Simulation summary

According to r2SCAN, monoclinic KInGe2O6 (C2/c) has an E_hull of 0.0 meV/atom, an E_coh of 4.72 eV per atom and a mass density of 4.89 g/cc.
At the r2SCAN level, monoclinic Sr2Mg2Pt (C2/c) shows a ⟨q_Bader⟩(Sr) of 1.19 e, a ⟨q_Bader⟩(Mg) of 0.47 e and a ⟨q_Bader⟩(Pt) of -3.33 e.